Simulation summary

With GGA-PBE, we obtain for GeSiO₄ (space group C222₁) (uniaxial strain ∥ [001]: +2%) a longest distance from Si to its first shell of neighbours of 1.638 Å and a mean transverse strain of -0.138 %.
Calculations on GeSi2O6 (space group C222) (+3% biaxial strain in the (010) plane) with GGA-PBEsol yield a longest distance from Si to its first shell of neighbours of 1.634 Å and a strain normal to the (010) plane of -3.751 %.
Calculations on ZrTiSiGe (space group Pm) (P = 9 GPa) with DFT-LDA yield a longest distance from Si to its first shell of neighbours of 2.851 Å and a change in volume of -5.191 %.
With GGA-PBEsol, we obtain for the tin silicide Sn₇Si (space group Cm) (+0.75% (001) biaxial strain) a longest distance from Si to its first shell of neighbours of 2.690 Å and a strain normal to the (001) plane of -0.600 %.
Calculations on SnGe2SiO8 (space group Cmmm) with GGA-PBEsol yield a longest distance from Si to its first shell of neighbours of 1.885 Å.
With GGA-PBEsol, we obtain for the scandium niobium silicide ScNbSi₂ (space group Pmn2₁) (-2.4% (010) biaxial strain) a longest distance from Si to its first shell of neighbours of 2.945 Å and a strain normal to the (010) plane of 2.188 %.
With GGA-PBEsol, we obtain for ZrSi2 (space group Cmcm) (-0.5% biaxial strain in the (001) plane) a longest distance from Si to its first shell of neighbours of 2.937 Å and a strain normal to the (001) plane of 0.288 %.
With GGA-PBE, we obtain for Pd2GeSi (space group Pmn21) a longest distance from Si to its first shell of neighbours of 2.899 Å.
With GGA-PBE, we obtain for HfPtSi2 (space group Pmn21) (+1.5% biaxial strain in the (100) plane) a longest distance from Si to its first shell of neighbours of 2.930 Å and a strain normal to the (100) plane of -1.643 %.
With GGA-PBE, we obtain for GeSiCSn (space group Cm) (uniaxial strain ∥ [001]: +0.5%) a longest distance from Si to its first shell of neighbours of 1.868 Å.
Calculations on TiSi (titanium monosilicide) (space group Cmmm) (+3% (001) biaxial strain) with GGA-PBE yield a longest distance from Si to its first shell of neighbours of 2.862 Å and a strain normal to the (001) plane of -2.423 %.
With GGA-PBE, we obtain for SnSiO4 (space group Cc) (-0.5% uniaxial strain along [100]) a longest distance from Si to its first shell of neighbours of 1.641 Å and a mean transverse strain of 0.240 %.
Calculations on GeSi₃O₈ (space group C2/m) (-1.5% (100) biaxial strain) with GGA-PBEsol yield a longest distance from Si to its first shell of neighbours of 1.848 Å and a strain normal to the (100) plane of 1.517 %.
Calculations on the hafnium zirconium titanium silicide HfZrTi₂Si₈ (space group Cm) (+0.5% (001) biaxial strain) with GGA-PBE yield a longest distance from Si to its first shell of neighbours of 2.808 Å and a strain normal to the (001) plane of -0.352 %.
Calculations on the platinum palladium silicide PtPd₃Si₄ (space group Pm) (+3.6% (010) biaxial strain) with r2SCAN meta-GGA yield a longest distance from Si to its first shell of neighbours of 2.803 Å and a strain normal to the (010) plane of -5.014 %.
Calculations on GeSi2N4 (space group Cc) (+1.6% uniaxial strain along [100]) with GGA-PBE yield a longest distance from Si to its first shell of neighbours of 1.791 Å and a mean transverse strain of -0.556 %.